Calculated properties

1. bare monoclinic ZrO2(001), ordered monolayer of the carboxylic acid C11H5F17O2 (R-COOH → RCOO* + H*, R = 1H,1H,2H,2H-perfluorodecyl, H* on a surface anion), 3.73 molecules per nm², 1 per cell: rev-vdW-DF2 (remark: this kind of calculation missed its lab check; such changes were mostly too negative; the surface may rebuild to a lower form; includes a rearrangement of the surface) ΔΦ (vacuum level shift, no band bending) 0.28 eV
2. bare Pt(111) substrate, ordered monolayer of the amine C18H39N (R-NH2 → RNH2*, R = octadecyl), 3.75 molecules/nm², 1 per cell: optB88-vdW on rev-vdW-DF2 geometries (remark: this kind of calculation missed its lab check; such changes were mostly too negative; noisy by about 0.05 eV) WF shift vs. uncoated substrate -3.15 eV
3. bare Ag(111) substrate, ordered monolayer of the sulfonic acid C6H6O3S (R-SO3H → RSO3* + ½ H2, R = phenyl), 3.47 molecules/nm², 1 per cell: optB88-vdW on rev-vdW-DF2 geometries (remark: this kind of calculation missed its lab check; such changes were mostly too negative; noisy by about 0.05 eV) WF shift vs. uncoated substrate -1.10 eV
4. adsorbate-free MgO(100), ordered monolayer of the alcohol C18H38O (R-OH → RO* + H*, R = octadecyl, H* on a surface anion), 3.25 molecules/nm², 2 per cell: optB88-vdW on rev-vdW-DF2 geometries (remark: this kind of calculation missed its lab check; such changes were mostly too negative; protons moved, so the layer isn't quite the equation's product) ΔΦ (vacuum level shift, no band bending) 0.01 eV
5. uncoated rutile-phase SnO2(110), ordered monolayer of the phosphonic acid C8H19O3P (R-PO(OH)2 → RPO3H* + H*, R = octyl, H* on a surface anion), 2.33 molecules/nm², 1 per cell: rev-vdW-DF2 (remark: this kind of calculation missed its lab check; sensitive to the slab's thickness; such changes were mostly too negative; protons moved, so the layer isn't quite the equation's product) ΔΦ (vacuum level shift, no band bending) -1.26 eV
6. bare Ta(110), ordered monolayer of the carboxylic acid C13H23F3O2 (R-COOH → RCOO* + ½ H2, R = 12,12,12-trifluorododecyl), 3.72 molecules per nm², 2 per cell: r2SCAN+rVV10 on rev-vdW-DF2 geometries (remark: this kind of calculation missed its lab check; such changes were mostly too negative; a carboxylate has bent over, and binds through its carbon too) WF shift vs. uncoated substrate -0.44 eV
7. adsorbate-free monoclinic HfO2(001) surface, ordered monolayer of the sulfonic acid C10H5F17O3S (R-SO3H → RSO3* + H*, R = 1H,1H,2H,2H-perfluorodecyl, H* on a surface anion), 3.79 molecules/nm², 1 per cell: r2SCAN+rVV10 on rev-vdW-DF2 geometries (remark: this kind of calculation missed its lab check; such changes were mostly too negative; the surface may rebuild to a lower form) ΔΦ (vacuum level shift, no band bending) 0.28 eV
8. adsorbate-free NiAl(110), ordered monolayer of the thiol C11H25NS (R-SH → RS* + ½ H2, R = 11-aminoundecyl), 3.46 molecules/nm², 2 per cell: r2SCAN+rVV10 on rev-vdW-DF2 geometries (remark: this kind of calculation missed its lab check; such changes were mostly too negative) WF shift vs. uncoated substrate -1.91 eV